Computed values

| formula | symmetry | system | method | remark | result |
|---|---|---|---|---|---|
| MnSnSe3 | R3 | uniaxial strain ∥ [0001]: +1% | MACE-MPA-0 (machine-learned potential) | - | E(ε) − E(0) 0.365 meV per atom; uniaxial stress (+ tensile, − compressive) 0.464 GPa |
| Ca4PdO6 | R-3c | (0001)-plane biaxial strain: -3.6%, cell clamped out of plane | PET-MAD-S 1.6 (machine-learned potential) | - | E(ε) − E(0) 29.23 meV per atom; average in-plane stress (σ_xx + σ_yy)/2 (tensile > 0) -11.22 GPa |
| ordered Sn0.2Si0.3Ge0.5 | R3m | (11-20)-plane biaxial strain: -2.25%, cell clamped out of plane | GFN1-xTB (tight binding) | - | E(ε) − E(0) 13.28 meV per atom; average in-plane stress (σ_xx + σ_yy)/2 (tensile > 0) -3.944 GPa |
| Ga4TeSeS2 | - | nanosheet, strained +4% along both in-plane axes | PET-MAD-S 1.6 (machine-learned potential) | - | E(ε) − E(0) 25.80 meV per atom; mean in-plane 2D stress (positive = tensile) 3.091 N/m |
| 3C-SiC | F-43m | -1.5% uniaxial strain along [001] | MEAM (force field) | - | E(ε) − E(0) 2.311 meV per atom; uniaxial stress (+ tensile, − compressive) -4.736 GPa |
| FeNi3B4 | Pm | [010]–[001] shear strain: +3.6% | MACE-MPA-0 (machine-learned potential) | - | E(ε) − E(0) 4.613 meV per atom; shear stress τ 5.180 GPa |
| GeSi2N4 | Pm | +3% axial strain along [010] at fixed cross-section | GFN1-xTB (tight binding) | - | E(ε) − E(0) 10.84 meV per atom; uniaxial stress (+ tensile, − compressive) 9.562 GPa |
| 1T-HfSe2 | P-3m1 | -1% biaxial strain in the (0001) plane | PBE+D3(BJ) | - | E(ε) − E(0) 2.622 meV per atom; average in-plane stress (σ_xx + σ_yy)/2 (tensile > 0) -1.473 GPa |
| In6SbAs2P3 | P31m | (0001)-plane biaxial strain: +2% | GFN1-xTB (tight binding) | - | E(ε) − E(0) 6.911 meV per atom; average in-plane stress (σ_xx + σ_yy)/2 (tensile > 0) 1.929 GPa |
| stishovite (silicon(IV) oxide) | - | uniaxial strain ∥ [110]: -1.2% | MACE-MPA-0 (machine-learned potential) | - | E(ε) − E(0) 1.956 meV per atom; uniaxial stress (+ tensile, − compressive) -6.508 GPa |
| zinc-blende beryllium monosulfide | F-43m | uniaxial strain ∥ [001]: -0.75% | r2SCAN | - | E(ε) − E(0) 0.342 meV per atom; uniaxial stress (+ tensile, − compressive) -0.948 GPa |
| epsilon-Ag3Sn | - | (001)-plane biaxial strain: +0.75% | PBE | doubtful | E(ε) − E(0) 0.426 meV per atom |
| In3GaSe4 | - | sheet, +2.4% uniaxial strain in its plane, at right angles to a shortest lattice vector | PET-OMat-S (machine-learned potential) | - | E(ε) − E(0) 2.934 meV per atom; uniaxial stress as force per unit width (positive for tension) 1.111 N/m |
| ordered HgSe0.5Te0.5 | R3m | +2% axial strain along [0001] at fixed cross-section | PBE | - | E(ε) − E(0) 2.335 meV per atom; uniaxial stress (+ tensile, − compressive) 1.265 GPa |
| BaSnS2 | P2_1/c | (010)-plane biaxial strain: +3% | PET-OMat-S (machine-learned potential) | - | E(ε) − E(0) 11.42 meV per atom; average in-plane stress (σ_xx + σ_yy)/2 (tensile > 0) 1.791 GPa |
| ordered Sn0.25Si0.75C | Amm2 | +1.6% axial strain along [100] at fixed cross-section | SevenNet-l3i5 (machine-learned potential) | - | E(ε) − E(0) 3.547 meV per atom; uniaxial stress (+ tensile, − compressive) 5.935 GPa |